Calculated properties

ωB97M-V/SMD//B3LYP-D4 run on second intermediate in the aqueous cleavage of the Ge-Ge bond of Ge(OH)2F-GeH3 (a cluster model of germanium) by water, 3 further explicit waters, in pure water, associative path; at this point: with the bond broken and a new group on the center finished: intrinsic atomic orbital charge on the central Ge = 1.86 e, intrinsic atomic orbital charge on the leaving Ge = -0.34 e
ωB97M-V/SMD//B3LYP-D4 run on third transition state in the aqueous cleavage of the Ge-Ge bond of Ge(GeH3)(OH)2-GeH3 (a cluster model of germanium) by F⁻, 6 further explicit waters, etchant at 1 mol/L, associative path; at this point: H transfer finished: intrinsic atomic orbital charge on the central Ge = 1.36 e, intrinsic atomic orbital charge on the leaving Ge = -0.10 e